r2SCAN predicts that Sn3Si (P-4m2) (remark: doubtful: it includes the strain energy of another functional's geometry) has an alloy formation energy referenced to the Fd-3m phases of silicon and tin of 112.2 meV/atom.